Formula & Space group & Case & Theory & Remark & Result \\
\hline
Mn + Hf system (two neutral atoms in free space) & - & lowest state identified, atoms colliding head-on, vs. initial relative kinetic energy & scalar-relativistic ωB97M-V & not checked against measurements; lacks spin-orbit coupling, which matters here & closest-approach distance at 1 eV 1.911 Å; closest-approach distance at 3 eV 1.692 Å; closest-approach distance at 10 eV 1.457 Å; closest-approach distance at 30 eV 1.259 Å; closest-approach distance at 100 eV 1.034 Å \\
amorphous mixed oxide of indium, gallium and zinc in the atomic proportions 3:1:2 & - & O atom (bonded to 2 In and 1 Ga; 3.48 Å from the defect) at an O vacancy (charge 0; the missing O was bonded to 2 In and 2 Zn; nearest metals Zn at 1.7 Å, In at 2.0 Å, Zn at 2.3 Å, In at 2.5 Å and In at 3.2 Å) & LAK on r2SCAN geometries & such values missed their lab check; a learned potential made the glass; it may ionize in a larger cell & ¹⁷O QCC (C_Q) 5.08 MHz \\
melt-quenched amorphous InGaZnO4 (quench rate 3 K/ps) & - & O atom (bonded to 1 In, 1 Ga and 2 Zn at 1.86 to 2.17 Å) (the lower in coupling of 2 such), undefected host, quenched structure no. 1 & r2SCAN with semicore states & such values missed their lab check; a learned potential made the glass & ¹⁷O QCC (C_Q) 2.40 MHz \\
β-Ga2O3 & C2/m & cobalt replacing gallium, octahedral Ga site, neutral charge state, defect concentration 1 × 10²⁰ cm⁻³, T = 300 K, RTA & HSE06 (partly with r2SCAN force constants) + T-matrix and Boltzmann transport & the same calculation in r2SCAN missed its lab check & phonon frequency at 50% cumulative lattice thermal conductivity 2.2 THz; phonon MFP Λ at κ_cum/κ_L = 50% 77 nm \\
Al & Fm-3m & H trapped at a vacancy, H next to 3 Al, including the vacancy's formation, H taken from H2 gas & r2SCAN+rVV10 on rescaled r2SCAN geometries & not checked against measurements & heat of solution without zero-point correction 1.18 eV; zero-point-corrected dissolution energy (zero-point term from r²SCAN) 1.22 eV \\
N2 adsorbed on the (010) surface of NiSi with mixed Ni/Si termination (lattice parameters b < a < c) & - & - & r2SCAN+rVV10//rev-vdW-DF2 & the same calculation in rev-vdW-DF2 missed its lab check on binding energies & harmonic Gibbs free energy of adsorption at 10 Pa and 200 °C 0.67 eV; harmonic Gibbs free energy of adsorption at 10 Pa and 300 °C 0.89 eV; harmonic Gibbs free energy of adsorption at 10 Pa and 400 °C 1.10 eV \\
cubic Si & Fd-3m & interstitial hydrogen atom at the Frank partial dislocation bounding an extrinsic stacking fault, Burgers vector 1/3⟨111⟩, line along ⟨110⟩, fault plane (111), core structure: 5/7 ring, with every atom fourfold, one defect per 15.4 Å of line & r²SCAN & not checked against measurements & +1/0 charge-state transition energy at the dislocation core, referenced to the bulk valence band edge 0.27 eV; Fermi level above the bulk VBM at which the defect in the bulk changes between charge states +1 and -1 0.56 eV \\
scandium-doped wurtzite GaN (33.3% of cation sites) with dopants only in alternate basal planes & - & monodomain state, Ga32Sc16N48 cell at its equilibrium lattice parameters & GGA-PBEsol & not checked against measurements & second-order elastic constant C11 275 GPa; second-order elastic constant C12 125 GPa; second-order elastic constant C13 116 GPa; second-order elastic constant C33 248 GPa; second-order elastic constant C44 63 GPa \\